Compound, System, Functional, Remark, Result
interstitial C atom close to the interface between SiO2 and 4H-SiC(11-20), "0.7 Å into the amorphous SiO2 from interface 2, bonded to 1 C + 1 O at charge +2, bonded to 1 C + 1 O + 1 Si at charge -2", DFT (r2SCAN), one site in one model; the same calculation in HSE06 missed its lab check, defect effective U parameter centered on charge state +1 -1.19 eV; defect effective U parameter centered on charge state 0 2.58 eV
Ga on As's site near the interface of HfO2 on GaAs(110), "1.1 Å into the GaAs from interface 1, the upper (110) face of GaAs against HfO2, at a site bonded to 3 Ga + 1 Hf", DFT (r2SCAN), one site in one model; the same calculation in HSE06 missed its lab check, defect effective U parameter centered on charge state +1 0.23 eV